PET-MAD-S 1.6 (machine-learned potential) predicts that ScInGa$_2$O$_6$ (space group #164) (biaxial ε$_∥$ = -1%, (0001) plane) has an E$_{strained}$ − E$_{unstrained}$ of 2.361 meV atom⁻¹ and an average in-plane stress (σ$_{xx}$ + σ$_{yy}$)/2 (tensile > 0) of -3.390 GPa.

PBE gives wurtzite zinc(II) oxide (-1.6% [1$\bar{1}$00] uniaxial strain) an E$_{strained}$ − E$_{unstrained}$ of 1.164 meV atom⁻¹ and a longitudinal stress in uniaxial tension (+) or compression (−) of -1.841 GPa.

PBEsol gives CdZnO$_2$ (space group #156) (biaxial ε$_∥$ = +1.5%, (0001) plane) an E$_{strained}$ − E$_{unstrained}$ of 2.371 meV atom⁻¹ and an average in-plane stress (σ$_{xx}$ + σ$_{yy}$)/2 (tensile > 0) of 1.920 GPa.

LDA gives manganese(II) molybdate (space group #65) (biaxial ε$_∥$ = +1%, (010) plane) (remark: doubtful) an E$_{strained}$ − E$_{unstrained}$ of 3.768 meV atom⁻¹.

SevenNet-0 (machine-learned potential) predicts that L10 FePt (space group P4/mmm) (+1% biaxial strain in the (001) plane, other dimensions held) has an E$_{strained}$ − E$_{unstrained}$ of 3.324 meV atom⁻¹ and an average in-plane stress (σ$_{xx}$ + σ$_{yy}$)/2 (tensile > 0) of 3.821 GPa.

rigid-ion Morse (force field) gives Mg$_4$GeSiO$_8$ (space group #156) (+1.6% [0001] uniaxial strain, lateral dimensions fixed) an E$_{strained}$ − E$_{unstrained}$ of 2.697 meV atom⁻¹ and a longitudinal stress in uniaxial tension (+) or compression (−) of 4.832 GPa.

rigid-ion Morse (force field) predicts that Ba$_2$SrTi$_3$O$_9$ (space group #65) (-1.2% [100] uniaxial strain) has an E$_{strained}$ − E$_{unstrained}$ of 1.397 meV atom⁻¹ and a longitudinal stress in uniaxial tension (+) or compression (−) of -3.004 GPa.

SevenNet-0 (machine-learned potential) gives Na2MnZnSb2 (space group P-4m2) (+1% biaxial strain in the (001) plane) an E$_{strained}$ − E$_{unstrained}$ of 0.569 meV atom⁻¹ and an average in-plane stress (σ$_{xx}$ + σ$_{yy}$)/2 (tensile > 0) of 0.357 GPa.

MACE-MPA-0 (machine-learned potential) predicts that LaYSc2O6 (space group P-3m1) (+3% biaxial strain in the (10-10) plane, other dimensions held) has an E$_{strained}$ − E$_{unstrained}$ of 23.81 meV atom⁻¹ and an average in-plane stress (σ$_{xx}$ + σ$_{yy}$)/2 (tensile > 0) of 8.191 GPa.

PBEsol+D3(BJ) gives HgZn$_3$Se$_2$Te$_2$ (space group #156) (+3% (0001) biaxial strain, out-of-plane dimension fixed) an E$_{strained}$ − E$_{unstrained}$ of 16.15 meV atom⁻¹ and an average in-plane stress (σ$_{xx}$ + σ$_{yy}$)/2 (tensile > 0) of 3.024 GPa.

PBEsol gives HfSn3O8 (space group C222) (-0.75% biaxial strain in the (001) plane) an E$_{strained}$ − E$_{unstrained}$ of 0.946 meV atom⁻¹ and an average in-plane stress (σ$_{xx}$ + σ$_{yy}$)/2 (tensile > 0) of -1.297 GPa.

r2SCAN predicts that B1 yttrium mononitride (biaxial ε$_∥$ = -1.6%, (001) plane) has an E$_{strained}$ − E$_{unstrained}$ of 9.698 meV atom⁻¹ and an average in-plane stress (σ$_{xx}$ + σ$_{yy}$)/2 (tensile > 0) of -6.675 GPa.

PBEsol gives SrNbSbS$_6$ (space group #149) (-1.5% [0001] uniaxial strain) an E$_{strained}$ − E$_{unstrained}$ of 0.540 meV atom⁻¹ and a longitudinal stress in uniaxial tension (+) or compression (−) of -0.348 GPa.

PBE+D3(BJ) gives WMoS2Se2 (space group Cm) (+0.5% biaxial strain in the (100) plane) an E$_{strained}$ − E$_{unstrained}$ of 0.623 meV atom⁻¹ and an average in-plane stress (σ$_{xx}$ + σ$_{yy}$)/2 (tensile > 0) of 1.261 GPa.

PET-MAD-S 1.6+D3(BJ) (machine-learned potential) gives an isolated sheet of InSbSeTe$_2$ (biaxial strain ε$_∥$ = +1.5%) an E$_{strained}$ − E$_{unstrained}$ of 3.798 meV atom⁻¹ and an average in-plane stress σ$_{2D}$ (+ tensile, − compressive) of 1.298 N/m.

LCBOP (force field) predicts that an isolated sheet of carbon (biaxial strain ε$_∥$ = -1.2%) has an E$_{strained}$ − E$_{unstrained}$ of 9.998 meV atom⁻¹ and an average in-plane stress σ$_{2D}$ (+ tensile, − compressive) of -5.285 N/m.